{"compound": "amorphous SiO2 with 4.1 F per nm²", "system": "reaction F* + RuO4 → RuO4F* (bound by one of its O in the place of that F), 1.45 nm² cell, gas at 10 Pa", "method": "transition-state theory on r2SCAN+rVV10", "remark": "this method missed its lab check on sticking probabilities; one patch of a glass that a learned potential made; the product can fall back, so it assumes a further step that takes 1 s; the product is barely a minimum; the saddle may be that of another motion; the slab has a lower form; with estimated vibrations", "log10 of the net rate per site in s⁻¹, ignoring competing reactions (150 °C)": -25.0, "log10 of the net rate per site in s⁻¹, ignoring competing reactions (250 °C)": -22.7, "log10 of the net rate per site in s⁻¹, ignoring competing reactions (350 °C)": -21.0, "log10 of the net rate per site in s⁻¹, ignoring competing reactions (450 °C)": -19.8}
{"compound": "amorphous Al2O3 with 7.2 OH per 100 Å² of surface", "system": "reaction O-H* + MoO2Cl2 → O-MoO2Cl* + HCl at a full inhibitor layer of pyrrole (bound by pyrrole + OH* → C4H4N* + H2O; 2.7 per nm²), less one molecule per cell,, 1.11 nm² surface unit cell, gas-phase pressure of 10 Pa", "method": "transition-state theory on HSE06-D3(BJ)//r2SCAN+rVV10", "remark": "not checked against measurements; no saddle was found; one patch of a glass that a learned potential made; the products lie above the transition state; the slab has a lower form; with estimated vibrations", "log10 of the net rate per site in s⁻¹, ignoring competing reactions (250 °C)": 4.2, "log10 of the net rate per site in s⁻¹, ignoring competing reactions (400 °C)": 3.9, "log10 of the net rate per site in s⁻¹, ignoring competing reactions (550 °C)": 3.6}
{"compound": "amorphous HfO2 with 6.7 OH per 100 Å² of surface", "system": "reaction O-[C3H9Si]* + HfCp2Me2 → O-Hf(C5H5)2Me* + [C3H9Si]Me (HfCp2Me2 = bis(cyclopentadienyl)dimethylhafnium) at a full inhibitor layer of (dimethylamino)trimethylsilane (bound by SiMe3(NMe2) + H* → SiC3H9* + C2H7N; 2.5 per nm²), 1.19 nm² surface unit cell, gas-phase pressure of 10 Pa", "method": "transition-state theory on ωB97M-V//r2SCAN+rVV10", "remark": "not checked against measurements; from a constrained structure, not a true saddle; one patch of a glass that a learned potential made; the final products' energy is unknown; with estimated vibrations", "log10 of the net rate per site in s⁻¹, ignoring competing reactions (150 °C)": -37.7, "log10 of the net rate per site in s⁻¹, ignoring competing reactions (250 °C)": -31.0, "log10 of the net rate per site in s⁻¹, ignoring competing reactions (350 °C)": -26.4}
{"compound": "bare W(110)", "system": "reaction Mo(NMe2)4 → Mo(NMe2)3* + NMe2* (Mo(NMe2)4 = tetrakis(dimethylamido)molybdenum) at a full inhibitor layer of acetylacetone (enol) (bound by Hacac → C5H7O2* + ½ H2; 2.7 per nm²), 1.48 nm² cell, gas at 10 Pa", "method": "transition-state theory on r2SCAN+rVV10", "remark": "not checked against measurements; a structure isn't fully relaxed; from a constrained structure, not a true saddle; its electronic state is in doubt; the final products' energy is unknown; the inhibitors move aside, over an unknown barrier; with estimated vibrations", "log10 of the net rate per site in s⁻¹, ignoring competing reactions (150 °C)": -67.2, "log10 of the net rate per site in s⁻¹, ignoring competing reactions (250 °C)": -55.5, "log10 of the net rate per site in s⁻¹, ignoring competing reactions (350 °C)": -47.6}
{"compound": "non-crystalline Si3N4 with 4.3 surface NH2 and 4.3 surface NH per square nanometer", "system": "reaction N-H* + Ru(EtCp)(dmpd) → N-Ru(dmpd)* + EtCpH (Ru(EtCp)(dmpd) = (2,4-dimethylpentadienyl)(ethylcyclopentadienyl)ruthenium) at a full inhibitor layer of acetic acid (bound by AcOH + NH2* → C2H3O2* + NH3; 4.3 per nm²), less one molecule per cell,, 1.16 nm² surface unit cell, gas-phase pressure of 10 Pa", "method": "transition-state theory on optB88-vdW//r2SCAN+rVV10", "remark": "not checked against measurements; a spectator ligand has slipped on or left its metal; its edge-sharing tetrahedra may be unusually reactive; one patch of a glass that a learned potential made; the slab has a lower form; with estimated vibrations", "log10 of the net rate per site in s⁻¹, ignoring competing reactions (150 °C)": -22.2, "log10 of the net rate per site in s⁻¹, ignoring competing reactions (250 °C)": -18.4, "log10 of the net rate per site in s⁻¹, ignoring competing reactions (350 °C)": -15.8}
{"compound": "bare Ru(0001)", "system": "reaction Ru(tmm)(CO)3 → Ru(tmm)(CO)2* + CO* (Ru(tmm)(CO)3 = tricarbonyl(trimethylenemethane)ruthenium) at a full inhibitor layer of benzenethiol (bound by PhSH → C6H5* + S* + ½ H2; 1.9 per nm²), 1.57 nm² cell, gas at 10 Pa", "method": "transition-state theory on r2SCAN+rVV10", "remark": "not checked against measurements; from a constrained structure, not a true saddle; the inhibitors move aside, over an unknown barrier; the top may be a constrained point on the way into the layer; with estimated vibrations", "log10 of the net rate per site in s⁻¹, ignoring competing reactions (150 °C)": -8.5, "log10 of the net rate per site in s⁻¹, ignoring competing reactions (250 °C)": -7.0, "log10 of the net rate per site in s⁻¹, ignoring competing reactions (350 °C)": -6.0}
{"compound": "clean TiN(100)", "system": "reaction [C2H2N3]* + Ru(EtCp)2 → EtCp* + [C2H2N3]Ru(EtCp)* (Ru(EtCp)2 = bis(ethylcyclopentadienyl)ruthenium) at a full inhibitor layer of 1,2,4-triazole (bound by triazole → C2H2N3* + ½ H2; 5.6 per nm²), less one molecule per cell,, 1.78 nm² surface unit cell, gas-phase pressure of 10 Pa", "method": "transition-state theory on rev-vdW-DF2//r2SCAN+rVV10", "remark": "not checked against measurements; a lower path may exist; from a constrained structure, not a true saddle; the final products' energy is unknown; with estimated vibrations", "log10 of the net rate per site in s⁻¹, ignoring competing reactions (150 °C)": -60.0, "log10 of the net rate per site in s⁻¹, ignoring competing reactions (250 °C)": -48.7, "log10 of the net rate per site in s⁻¹, ignoring competing reactions (350 °C)": -41.0}